First-principles data

Within harmonic transition-state theory on RPBE//rev-vdW-DF2, bond cleavage in adsorbed SiClF₃ yielding SiF₃* + Cl* on the Mo/Si termination of tetragonal MoSi₂(110) (remark: the reactant is unbound in this method, so this means little) is found to have a decadic logarithm of the forward rate coefficient in s⁻¹ at 200 °C of 6.7, a decadic logarithm of the forward rate coefficient in s⁻¹ at 300 °C of 7.7 and a decadic logarithm of the forward rate coefficient in s⁻¹ at 400 °C of 8.4.
Within r2SCAN on r2SCAN+rVV10 geometries, a C atom (in a molecule with no bond to the surface; bonded to 3 H and Ga; C-Ga 1.96 Å) of intact adsorbed GaMe3 on amorphous SiO2 with 4.1 OH per nm² (coverage 0.69 per nm²) (remark: one small patch, and a learned potential made the glass; the surface is metastable, as it has a lower form) is found to have a Bader charge on C in the ground state of -0.45 e, a Bader charge on C in the core-hole state, including the charge of the hole of -1.25 e and an increase in the adsorbate's Bader electron population with the core hole (an overestimate of the charge transfer) of 0.07.
The reaction TaCl5 → TaCl4* + Cl* at a full inhibitor layer of aniline (bound by aniline → C6H6N* + ½ H2; 2.6 per nm²), less one molecule per cell, on bare Mo(110) surface (1.54 nm² slab cell, gas phase at 10 Pa) was studied in transition-state theory on r2SCAN+rVV10 (remark: not checked against measurements; the product can fall back, so it assumes a further step that takes 1 s; with estimated vibrations), where its log₁₀ of the net reaction rate per surface site (s⁻¹) at 250 °C, side reactions ignored equals -4.1, its log₁₀ of the net reaction rate per surface site (s⁻¹) at 400 °C, side reactions ignored equals -3.2 and its log₁₀ of the net reaction rate per surface site (s⁻¹) at 550 °C, side reactions ignored equals -2.6.
Within r2SCAN+rVV10, HBr/β-Mo₂N(001) (clean surface) (molecular adsorption, coverage 0.69 nm⁻²) (remark: the surface is metastable, as it has a lower form; at best metastable, as a reacted form is lower in r2SCAN+rVV10) is found to have a surface deformation energy of 0.07 eV, a ΔE_def of the adsorbate of 0.01 eV, an E_int between the deformed adsorbate and surface of -0.65 eV, a non-local dispersion part of the adsorption energy of -0.20 eV, a ΔZPE_ads of 0.03 eV and a highest harmonic vibrational frequency of the adsorbate of 2331 cm⁻¹.
Within B3LYP-D4/C-PCM, the first intermediate in the aqueous cleavage of the Ta-O bond of TaO(OH)2-OTaO(OH)2 (a cluster model of Ta2O5) by H2O2 (keeping its O-O bond) (3 further explicit waters, etchant at 1 mol/L, a path on which the metal first binds the new group; at this point: with the bond whole and a new group other than water on the metal) is found to have a Ta–O distance to the leaving group of 1.890 Å.
Within RPBE//rev-vdW-DF2, CCHCHCHCCHCH₂CO on Rh(111) (remark: the same calculation in rev-vdW-DF2 missed its lab check) is found to have a reaction energy to form it from the gases CH₄, H₂O and H₂ of 10.68 eV.
Within PBEsol (partly with r2SCAN force constants) + T-matrix and Boltzmann transport, a Cu-on-Al substitution (Cu_Al) in zinc-blende aluminum antimonide (-2 charge state, excluding phonon scattering by free carriers) (remark: the same calculation in r2SCAN missed its lab check on dopants that give free carriers; the defect's scattering is probably a little low) is found to have a defect concentration at which κ_latt(300 K) is 10% below its defect-free value of 1.9e+19 per cm³ and a defect concentration at which κ_latt(300 K) is 50% below its defect-free value of 3.2e+20 per cm³.
the reaction RuH2(PF3)2* → RuH(PF3)2* + H* on Ru(0001) was studied in harmonic transition-state theory on RPBE//rev-vdW-DF2 (remark: a bond is so stretched that an adsorbate may be little more than its pieces; a ligand is bound by another atom than usual), where its log10 of the reverse reaction rate per site in s⁻¹ at unit coverages and 300 °C equals 10.9.
The etch step *WOCl + *Cl → WOCl2(g) (the W is an adatom, and takes Cl from the terrace) on W(110) with 5.3 Cl per nm² on its terrace (1.13 nm² cell) was studied in transition-state theory on rev-vdW-DF2//r2SCAN+rVV10 (remark: not checked against measurements; the products lie above the transition state), where its log10 of the rate coefficient for barrier crossing in s⁻¹ at 25 °C equals -2.0, its log10 of the rate coefficient for barrier crossing in s⁻¹ at 250 °C equals 4.6 and its log10 of the rate coefficient for barrier crossing in s⁻¹ at 600 °C equals 8.0.
Within r2SCAN+SOC + Boltzmann transport with a constant relaxation time, InZrPt₂ [No. 225] (geometry optimized at the r²SCAN level) (remark: the same calculation in r2SCAN missed its lab check on Hall coefficients for a constant mean free path; the lattice has imaginary phonons at 295 K in one or more functionals) is found to have a 295 K ordinary Hall coeff. (low field, − for electrons, + for holes) of -0.054 ×10⁻¹⁰ m³/C.
Within DFT (PBEsol), Mg-Ti co-doped wurtzite AlN with 16.7% Mg and 16.7% Ti on the cation sites (unstressed, one Al₃₂Mg₈Ti₈N₄₈ SQS, +P to −P along the lowest unconstrained path located, 48 f.u. switched) (remark: not checked against measurements) is found to have an energy barrier for polarization reversal of 64.8 meV per formula unit.
B19 IrW (r2SCAN-relaxed structure, b < a < c) was studied in LAK + Boltzmann transport with a constant relaxation time (remark: the same calculation in r2SCAN missed its lab check on Hall coefficients for a constant mean free path), where its ordinary Hall coefficient R_0 at 295 K in a weak field parallel to a (negative for electron-like carriers) equals 2.19 ×10⁻¹⁰ m³/C, its ordinary low-field Hall coefficient R_H for B ∥ b at 295 K (negative for electrons) equals 2.63 ×10⁻¹⁰ m³/C, its low-field ordinary Hall coefficient R_H at 295 K for B ∥ c equals 1.07 ×10⁻¹⁰ m³/C and its direction-averaged ordinary low-field Hall coefficient R_H at 295 K (negative for electrons) equals 1.96 ×10⁻¹⁰ m³/C.
Within DFT (PBEsol), Gd-doped layered hexagonal GaN (16.7% of cation sites, layers held flat) (lattice-matched in plane to wurtzite (0001), biaxially strained by +3%, one SQS supercell (Ga₄₀Gd₈N₄₈)) (remark: not checked against measurements) is found to have a lattice parameter a of 3.392 Å and a c-axis lattice constant of 4.869 Å.
An In atom (neighbours O at 2.11, 2.14, 2.15, 2.21 and 2.48 Å; nearest metal Zn at 3.04 Å; 2.09 Å from the defect) at an O vacancy (charge +1; the missing O was bonded to 3 In and 1 Zn; nearest metals Zn at 1.8 Å, In at 2.1 Å, In at 2.2 Å, In at 2.8 Å and Zn at 3.0 Å) in a-InGaZnO (In:Ga:Zn = 5:1:3) was studied in DFT (r2SCAN) (remark: a learned potential made the glass; it may ionize in a larger cell; this form is never the stable one in HSE06), where its N_s↑ − N_s↓ in the atom's PAW sphere equals 0.049 electrons, its p-orbital spin population in the atom's PAW sphere equals 0.028 electrons and its d-projected spin population within the atomic PAW sphere equals 0.008 electrons.
CoAl growth by thermal ALD from cobalt acetylacetonate, Co(acac)2, and then AlH(CH₃)₂ on CoAl(110) with Al/Co termination (doses: 10 Pa for 2 s then 100 Pa for 10 s, with 5 s purges, acac: acetylacetonate) was studied in a mean-field microkinetic model on r2SCAN+rVV10//rev-vdW-DF2 (worse than guessing on published processes) (remark: this model missed its lab check; the model has no sink for the precursor's carbon, so any that stays limits growth; the precursor may be bound too weakly, as this method favours another spin; the slab's lower magnetic state isn't used; the cycles deposit an excess of the co-reactant's metal, with solid C favoured; the co-reactant alone keeps depositing its own metal), where its net Al deposition per ALD cycle at 300 °C equals 74 atoms/nm², its net Co deposition per ALD cycle at 300 °C equals 0.00 atoms/nm², its net Al deposition per ALD cycle at 400 °C equals 4100 atoms/nm² and its net Co deposition per ALD cycle at 400 °C equals 0.00 atoms/nm².
GaCaGe [No. 194] (geometry optimized at the r²SCAN level) was studied in r2SCAN+SOC, where its ballistic conductance per unit area across the (0001) plane equals 0.221 ×10¹⁵ S/m², its ballistic conductance per unit area across the (101̄0) plane equals 0.129 ×10¹⁵ S/m², its ballistic conductance per unit area across the (112̄0) plane equals 0.125 ×10¹⁵ S/m² and its ballistic conductance per unit area across the (101̄1) plane equals 0.137 ×10¹⁵ S/m².